Calculated properties

Task: estimate the PBEsol result for tetragonal NiMgO<sub>2</sub> (space group No. 141) (-1% biaxial strain in the (001) plane) (remark: not the ground state).
Answer: magnetic moment per atom 0.42 Bohr magnetons per atom

Q: What does r²SCAN give for trigonal GaZnAu<sub>2</sub>In (space group No. 156) (remark: without LO-TO splitting)?
A: The highest phonon wavenumber at q = 0 (without LO–TO splitting) is 158 cm⁻¹.

Q: What does r²SCAN give for tetragonal Ga<sub>2</sub>Ti<sub>6</sub>C (space group No. 123)?
A: The electronic density of states near the Fermi level (within about 0.2 eV) is 0.946 states/eV per atom.

Q: What does PBEsol give for cubic NbHf (space group No. 227)?
A: The V/N is 19.2 Å³ per atom.

Q: What does r²SCAN give for tetragonal Fe<sub>2</sub>Sb (space group No. 129)?
A: The theoretical band gap is 0.00 eV.

Q: What does HSE06 give for monoclinic Zn<sub>5</sub>S<sub>2</sub>SeTe<sub>2</sub> (space group No. 8)?
A: The a-axis length is 13.55 Å, the b lattice parameter is 4.084 Å, the c-axis lattice parameter is 9.976 Å, the calculated density is 5.029 g/cm3, the average nearest-neighbour interatomic distance is 2.427 Å and the conventional-cell β is 119.8 °.

Task: estimate the SevenNet-l3i5 (machine-learned potential) result for monoclinic Ga<sub>6</sub>Co<sub>3</sub>RuFe<sub>2</sub> (space group No. 12).
Answer: V/N 12.6 Å³ per atom

Task: estimate the optB86b-vdW result for cubic SnCu<sub>4</sub>Ag (space group No. 216).
Answer: formation energy 0.01 eV/atom

Q: What does r²SCAN give for Ca2BiSb2 (space group Immm) (-2.4% biaxial strain in the (100) plane)?
A: The a-axis length is 4.465 Å, the b lattice parameter is 7.576 Å, the c-axis lattice parameter is 8.778 Å, the calculated density is 5.958 g/cm3, the average nearest-neighbour interatomic distance is 3.174 Å and the shortest Sb nearest-neighbour distance is 3.025 Å.

Q: What does MACE-MPA-0 (machine-learned potential) give for monoclinic AlGaB<sub>2</sub>P<sub>4</sub> (space group No. 6) (-2.4% biaxial strain in the (100) plane, other dimensions held) (remark: without LO-TO splitting)?
A: The highest phonon wavenumber at q = 0 (without LO–TO splitting) is 566 cm⁻¹.

Q: What does LDA give for tetragonal Mg<sub>2</sub>NaKAs<sub>2</sub> (space group No. 99)?
A: The formation energy is -0.68 eV/atom.

Task: estimate the PET-OMAD-S (machine-learned potential) result for tetragonal SrBaNa<sub>2</sub>P<sub>2</sub> (space group No. 115) (remark: without LO-TO splitting).
Answer: highest phonon wavenumber at q = 0 (without LO–TO splitting) 220 cm⁻¹

Q: What does PBEsol give for trigonal GaSi<sub>5</sub> (space group No. 164)?
A: The c-axis resistivity–mean free path product is 5.177 10⁻¹⁶ Ω m².

Task: estimate the r²SCAN result for rhombohedral GaBiSbInO<sub>6</sub> (space group No. 146) (at 2 GPa).
Answer: a-axis length 5.708 Å, c-axis lattice parameter 14.19 Å, calculated density 7.606 g/cm3, average nearest-neighbour interatomic distance 2.015 Å and mean Ga-site bond distance (CN = 6) 2.024 Å

Q: What does HSE06 give for orthorhombic Zn<sub>3</sub>CaMgSe<sub>5</sub> (space group No. 44) (remark: doubtful: it includes the strain energy of another functional's geometry)?
A: The formation energy is -1.16 eV/atom.

Q: What does r2SCAN+rVV10+SOC give for CdScAlSe3Te (space group P1)?
A: The theoretical lowest direct bandgap is 2.117 eV.

Task: estimate the r2SCANh result for orthorhombic ZnMgTe<sub>2</sub> (space group No. 26) (+2.4% biaxial strain in the (100) plane).
Answer: theoretical band gap 2.47 eV

Q: What does HSE06 give for tetragonal AgCuZr (space group No. 129)?
A: The V/N is 17.6 Å³ per atom.

Q: What does HSE06+D3(BJ) give for monoclinic MoSSe (space group No. 8) (+2.25% biaxial strain in the (100) plane, other dimensions held)?
A: The frequency of the lowest Γ-point optical mode (negative values denote imaginary frequencies) is 123.7 cm⁻¹.

Task: estimate the HSE06 result for rhombohedral tin sesquioxide (Sn<sub>2</sub>O<sub>3</sub>) (space group No. 148).
Answer: theoretical band gap 3.21 eV

Q: What does LDA give for tetragonal Si<sub>3</sub>C (space group No. 115)?
A: The electronic density of states near the Fermi level (within about 0.2 eV) is 0.138 states/eV per atom.

Q: What does PET-OMat-S+D3(BJ) (machine-learned potential) give for orthorhombic Al<sub>3</sub>B<sub>2</sub>As<sub>5</sub> (space group No. 44)?
A: The Voigt–Reuss–Hill shear modulus is 56.55 GPa, the modulus of elasticity (Hill average) is 140.2 GPa, the ν<sub>H</sub> is 0.239, the calculated Vickers hardness (empirical relation) is 8.539 GPa, the isotropic aggregate V<sub>P</sub> is 6.260 km s⁻¹ and the transverse sound velocity v<sub>t</sub> of the polycrystalline aggregate is 3.664 km s⁻¹.

Q: What does r²SCAN give for rhombohedral HgMg<sub>6</sub>O<sub>7</sub> (space group No. 166) (remark: doubtful: two programs disagree under PBEsol)?
A: The hole eff. mass (directional harmonic avg.) is 1.248 m_0.

Q: What does r²SCAN give for tetragonal Ru<sub>2</sub>TiP<sub>2</sub> (space group No. 139)?
A: The electronic density of states near the Fermi level (within about 0.2 eV) is 0.502 states/eV per atom, the ħω_p (directional average) is 4.371 eV, the intraband plasma energy for polarisation parallel to the basal plane is 3.853 eV, the Drude plasma frequency for light polarized along c is 5.255 eV, the direction-averaged ρλ is 12.51 10⁻¹⁶ Ω m² and the ρ<sub>0λ</sub> within the basal plane is 15.05 10⁻¹⁶ Ω m².